Calculated properties

r2SCAN+rVV10 run on HfCp(NMe2)3 adsorbed on Si(111), with one CH3 on each top Si atom, coverage 0.87 per nm², intact (remark: not checked against measurements) finished: adsorption energy, defined as E(adsorbate/surface) − E(surface) − E(free adsorbate) = -0.57 eV
ωB97M-V//r2SCAN+rVV10 run on EtOH adsorbed on bare anatase TiO2(101), coverage 0.86 per nm², intact finished: adsorption energy, defined as E(adsorbate/surface) − E(surface) − E(free adsorbate) = -1.23 eV
RPBE-D3//r2SCAN+rVV10 run on RuO4 adsorbed on fluorinated monoclinic HfO2(-111), with 18.3 F per nm², coverage 0.76 per nm², intact (remark: not checked against measurements; the surface is metastable, as it has a lower form; a bond of the surface opens) finished: adsorption energy, defined as E(adsorbate/surface) − E(surface) − E(free adsorbate) = -0.37 eV
RPBE-D3//r2SCAN+rVV10 run on HfCp(NMe2)3 adsorbed on amorphous SiO2 with 4.1 Si-CH3 per nm², coverage 0.69 per nm², intact (remark: not checked against measurements; one small patch, and a learned potential made the glass) finished: adsorption energy, defined as E(adsorbate/surface) − E(surface) − E(free adsorbate) = -0.83 eV
RPBE-D3//r2SCAN+rVV10 run on GaI3 adsorbed on hydroxylated α-Al2O3(0001) with 15.3 × 10¹⁴ bridging OH per cm², coverage 0.73 per nm², intact (remark: not checked against measurements; counts from the monomer, though the vapour can be largely dimers) finished: adsorption energy, defined as E(adsorbate/surface) − E(surface) − E(free adsorbate) = -1.63 eV
ωB97M-V//r2SCAN+rVV10 run on SiH2 adsorbed on bare monoclinic ZrO2(-111), coverage 0.75 per nm², intact (remark: not checked against measurements; a bond of the surface opens) finished: adsorption energy, defined as E(adsorbate/surface) − E(surface) − E(free adsorbate) = -1.82 eV
RPA@PBEsol//r2SCAN+rVV10 run on acetylacetone (enol) adsorbed on Mo(110), with half a layer of O in threefold hollows (2×1), coverage 0.89 per nm², intact (remark: not checked against measurements; at best metastable, as a reacted form is lower in r2SCAN+rVV10) finished: adsorption energy, defined as E(adsorbate/surface) − E(surface) − E(free adsorbate) = -1.01 eV
HSE06-D3//r2SCAN+rVV10 run on TaCl5 adsorbed on the clean, buckled-dimer Ge(100)-p(2×2) surface, coverage 0.78 per nm², intact (remark: the same calculation in r2SCAN+rVV10 missed its lab check) finished: adsorption energy, defined as E(adsorbate/surface) − E(surface) − E(free adsorbate) = -2.03 eV